{"formula": "α-cristobalite SiO2(101) surface with 4.9 single silanol groups per nm²", "case": "band of the Si-O stretch of OH bonded to Hf and Si (mixed with the motion of the slab's own bonds; one mode per cell) at the reacting site after the step O-HfCl3* + H2O → O-HfCl2(OH)* + HCl (earlier: HfCl4 binds at O-H and loses Cl as HCl), 1.6 nm² cell", "xc": "rev-vdW-DF2", "remark": "such values missed their lab check in r2SCAN+rVV10; the product may have lower forms", "harmonic vibrational frequency [cm⁻¹]": 812}
{"formula": "diamond cubic elemental silicon", "sg": "#227", "case": "C_{i}-Pt_{Si} pair, charge +1, Cs symmetry, local vibrational mode: the highest of 2", "xc": "r2SCAN meta-GGA", "harmonic frequency [cm⁻¹]": 1011, "harmonic wavenumber for a supercell of 64 lattice sites with single-k-point sampling [cm⁻¹]": 1000, "ω_harm (¹²C → ¹³C at the defect's C) [cm⁻¹]": 977}
{"formula": "β-Si3N4(0001) with 6.0 NH2 and 6.0 NH per nm²", "case": "band of the rock of CH3 bonded to Si (the 3rd highest in wavenumber of 3 such; 2 modes per cell) at the reacting site after the step N-H* + SiMe3Cl → N-SiMe2Cl* + CH4, 1.5 nm² cell", "xc": "r2SCAN+rVV10", "remark": "such values missed their lab check in r2SCAN+rVV10; the product may have lower forms", "intensity-weighted mean harmonic frequency [cm⁻¹]": 702}
{"formula": "hydroxylated monoclinic HfO2(-111), with 2.3 terminal OH and 2.3 bridging OH per nm²", "case": "band of the bend of OH bonded to two Hf (mixed with the torsion of OH bonded to Hf; the 4th highest in wavenumber of 5 such; one mode per cell) at the reacting site after the step O-H* + HfI4 → O-HfI3* + HI, 1.3 nm² cell", "xc": "rev-vdW-DF2", "remark": "such values missed their lab check in r2SCAN+rVV10; the product may have lower forms", "harmonic vibrational frequency [cm⁻¹]": 636}
{"formula": "alpha-Al2O3", "sg": "R-3c", "case": "C on Al's site next to Hf on Al's site, charge +2, C3 symmetry, local vibrational mode: the highest of 2, 2-fold degenerate", "xc": "r2SCAN meta-GGA", "remark": "its lab check passed, but had no case like this", "harmonic frequency [cm⁻¹]": 1403, "ω_harm (reduced displacement set for functional comparison) [cm⁻¹]": 1405, "ω_harm (¹²C → ¹³C at the defect's C) [cm⁻¹]": 1362}